We ran LDA on an anatase cell of 8 TiO2 units in which tungsten replaces 1 of the titanium atoms and nitrogen replaces 2 of the oxygen atoms (lowest-energy configuration found, relaxed at zero stress, space group Cm, ideal anatase axes a ≤ b, single domain, clamped, 0 K) (remark: the same calculation in r2SCAN+rVV10 missed its lab check) and found that its mean static permittivity is 43.2, its static permittivity along a is 48.0, its static permittivity along b is 54.0 and its static permittivity along c is 27.5.
We ran HSE06 on the Cu–N complex (Cu(i)–N(O)) in alpha-quartz silicon dioxide in P3221, No. 154 (charge +2, spin 1, about C1 symmetry, nucleus: Cu with 1 N at 1.85 Å and 2 O at 1.91 to 2.21 Å, part of the defect, 1.85 Å from the atom with the most spin) (remark: transition-metal guests' couplings missed their lab check; the orbital term is left out, and may be large) and found that its axial ⁶³Cu hyperfine coupling b (A∥ = a + 2b) is 140 MHz.
When the bcc Mo Σ3 (112)[1-10] coherent twin boundary with Al at the boundary (on Mo sites, solute coverage 1.37 atoms/nm²) is calculated with PBEsol + Landauer transport (remark: the same calculation in r2SCAN missed its lab check on pure metals' clean boundaries; the solute hardly binds there; the solute's site lies off the boundary plane; may not be converged), the specific resistance added to the clean boundary's is 0.075 fΩ m², the specific resistance is 0.723 fΩ m², the mean electron reflection probability is 47.3 % and the Landauer conductance per area is 0.6539 ×10¹⁵ S/m².
We ran RPBE on an individual Ru ad-atom on Ru(0001) whose topmost layer has one in four atoms replaced by Co (remark: not checked against measurements; the added element's arrangement is assumed) and found that its hopping diffusion barrier in the easiest direction is 0.581 eV.
We ran ωB97M-V/SMD//B3LYP-D4 on the second intermediate in the aqueous cleavage of the Si-F bond of Si(OH)3-F by water (helped by NH4⁺) (3 further explicit waters, etchant at 1 mol/L, associative path; at this point: adduct) and found that its Si-F Wiberg bond order (bond to the leaving group) is 0.49, its intrinsic atomic orbital charge on the central Si is 1.92 e and its intrinsic atomic orbital charge on the leaving F is -0.66 e.
When a Ga atom (bonded to 4 O; 2.77 Å from the defect) at an O vacancy holding one H (charge +1; as H on metal; the missing O was bonded to 1 In, 2 Ga and 1 Zn; nearest metals Ga at 1.9 Å, Zn at 2.1 Å, In at 2.3 Å, Ga at 2.5 Å and Ga at 2.9 Å) in glassy InGaZnO4 is calculated with HSE06 on r2SCAN geometries (remark: such values missed their lab check; a learned potential made the glass), the quadrupole coupling C_Q of ⁷¹Ga is 15.2 MHz.
We ran r2SCAN with HSE06 band edges + a polaron self-interaction correction on a Be atom occupying a Sc lattice site in ordered Sc0.125Al0.875N in Cm, No. 8 (atomically ordered alloy) (remark: the host's gap may be too narrow; this method missed its lab check) and found that its transition level above valence band (0/-1) is 1.52 eV and its transition level below conduction band (0/-1) is 3.82 eV.
We ran r2SCAN + Landauer transport on the [001] symmetric tilt grain boundary Σ17(530) of fcc rhodium (remark: this method missed its lab check; may not be converged) and found that its specific resistance is 0.351 fΩ m², its mean electron reflection probability is 45.2 % and its Landauer conductance per area is 1.289 ×10¹⁵ S/m².